First-principles data

TaNi2PO7 (Cm) by HSE (remark: not the ground state) -> ρ 5.573 g/cm³, mean nearest-neighbor separation 1.732 Å, unit-cell parameter a 6.333 Å, b 8.464 Å, c-axis length 5.010 Å, lattice angle β of the conventional cell 101.7 deg
NiPTe (P3m1) by rVV10 -> lowest zone-center optical phonon frequency (negative if imaginary) 117.7 cm^-1
NiPt3Hf4Ge4 (R3m) by PET-OMat-S (machine-learned potential) -> mean atomic volume 19 Å³/atom
BiNa5F8 (C2/m) by SevenNet-0 (machine-learned potential) -> lowest zone-center optical phonon frequency (negative if imaginary) 47.99 cm^-1